DFT results

ωB97X-D3(BJ) run on gaseous SiMeEt, name: ethyl(methyl)silicon finished: Si–C distance (center to ligand) = 1.897 angstrom, C–Si–C valence angle = 98 degrees
B3LYP-D4/C-PCM run on the second transition state in the aqueous cleavage of the Si-C bond of SiF3-CH3 (a cluster model of a low-k organosilicate) by water, 4 further explicit waters, in pure water, associative path; at this point: H transfer finished: Si–C distance to the leaving group = 1.859 angstrom, magnitude of the imaginary vibrational frequency = 213 cm^-1
ωB97X-D3(BJ) run on gaseous SiEtF3⁻, doublet, anion of: ethyltrifluorosilane (remark: the ion is at best metastable) finished: Si–C distance (center to ligand) = 1.906 angstrom, minimum center–ligand bond length r(Si–F) = 1.654 angstrom, longest Si(center)–F(ligand) distance = 1.712 angstrom, smallest ∠(C–Si–F) = 96 degrees, widest C–Si–F angle = 105 degrees, θ_min(F–Si–F) = 94 degrees
B3LYP-D4/C-PCM run on second transition state in the aqueous cleavage of the Si-C bond of Si(OH)3-C(SiH3)3 (a cluster model of SiC or SiCO) by OH⁻, 3 further explicit waters, etchant at 1 mol/L, associative path; at this point: Si-C breaks and H transfer finished: Si–C distance to the leaving group = 2.548 angstrom, magnitude of the imaginary vibrational frequency = 164 cm^-1
B3LYP-D4/C-PCM run on second transition state in the aqueous cleavage of the Si-C bond of Si(OH)3-CH2SiH3 (a cluster model of SiC or SiCO) by F⁻, 2 further explicit waters, etchant at 1 mol/L, associative path; at this point: Si-C breaks and H transfer finished: Si–C distance to the leaving group = 2.808 angstrom, magnitude of the imaginary vibrational frequency = 320 cm^-1
B3LYP-D4/C-PCM run on second transition state in the aqueous oxidation of the Si-C bond of Si(OH)3-CH3 (a cluster model of a low-k organosilicate) by peracetic acid, 3 further explicit waters, etchant at 1 mol/L, multistep oxidation; at this point: C-O forms, Si-C breaks, O-O breaks and H transfer finished: Si–C distance to the leaving group = 2.047 angstrom, magnitude of the imaginary vibrational frequency = 518 cm^-1
ωB97X-D3(BJ) run on the transition state of the gas-phase ligand exchange Si(CH3)3(N(CH3)2) + SiH2Cl2 → SiCl(CH3)2(N(CH3)2) + SiH2ClCH3, singlet path finished: d(Si–C) of the forming bond = 1.92 angstrom, Mayer bond order of the developing silicon–carbon bond = 1.00
ωB97X-D3(BJ) run on the transition state of the gas-phase reaction Hf(CH3)2Cp2 + cyclo[OSiH2OSiH2] → Hf(OSiH2OSiH2CH3)(CH3)Cp2, singlet path; second reactant: a molecular model of a siloxane ring of two Si; surface modeled: silica finished: d(Si–C) of the forming bond = 2.57 angstrom, Mayer bond order of the developing silicon–carbon bond = 0.27